[DD-RSH-CAM] barium nickel trioxide (space group P63mc), Cu(Ni), 1 in every 6 substituted (remark: doubtful): calculated widest gap in the density of states around EF = 1.023 eV
[WC] Ni7W (space group P-6m2), Pd(Ni) (site 3 of 3), 1 in every 21 substituted (remark: doubtful: it includes the strain energy of another functional's geometry): substitution energy = 0.3 eV
[DFT (r2SCAN)] Cd4SeTe3 (space group Amm2): a-axis length = 4.567 Å, length of lattice vector b = 9.132 Å, c lattice constant = 12.89 Å, ρ_calc = 5.629 g/cc, nearest-neighbor distance averaged over all atoms = 2.752 Å, mean bond length at the Cd site for 4-fold coordination = 2.796 Å
[DFT-PBEsol] LaHS2 (space group P21/m): a-axis length = 5.493 Å, length of lattice vector b = 4.412 Å, c lattice constant = 7.444 Å, ρ_calc = 3.966 g/cc, nearest-neighbor distance averaged over all atoms = 2.098 Å, conventional unit cell angle β = 108.7 deg
[BEEF-vdW] ZnAgTi4(110) (space group P4/mmm), 6.2 Å thick layer: DOS within ~0.2 eV of EF = 1.638 states/eV per atom
[MACE-MPA-0 (machine-learned potential)] In2ZnCu2Se2S3 (space group Cm): formation enthalpy = -0.5 eV per atom
[PBEsol+D3(BJ)] Al4GaP4As(100) (space group Imm2), 7.8 Å thick layer: electron affinity (EA) = 4.3 eV
[DFT-PBEsol] TiSiC2 (space group Pmc21), V substituting for Ti, 1 in 8 (remark: doubtful: it relaxed to a cell whose proportions differ from the given one's by over 8%): substitution energy = 1.0 eV
[HISS] In3Mg2(0001) (space group R-3m), 12.2 Å thick layer: vacuum work function = 4.3 eV
[hybrid DFT (HSE06)] PdCoY4 (space group C2/c): DOS within ~0.4 eV of EF = 0.830 states/eV per atom
[PET-OMat-S (machine-learned potential)] Cr3Nb2Si (space group R-3m), Cr(Si)[0], supercell size: 24 atoms, reference: pure elements: energy of formation = 1.8 eV
[DFT (r2SCAN)] A15 V3As, W(V), 1 in every 24 substituted: a-axis length = 4.714 Å, mean dopant-site bond length (CN = 14) = 2.756 Å, volumetric strain based on volume per atom = 0.688 %
[SOGGA] GeBiTe3 (space group P-1): DOS within ~0.4 eV of EF = 0.564 states/eV per atom
[DFT-PBEsol] InCu2Ba (space group R-3m), Cd(In), 1 in every 8 substituted: DOS within ~0.4 eV of EF = 0.550 states/eV per atom
[vdW-DF3-opt1] Ru2V3 (space group P4/mmm) (remark: doubtful: it includes the strain energy of another functional's geometry): formation enthalpy = -0.3 eV per atom
[PET-OMat-S (machine-learned potential)] ScYTe (space group P4/nmm) (remark: without LO-TO splitting): highest phonon wavenumber at q = 0 (without LO–TO splitting) = 264 1/cm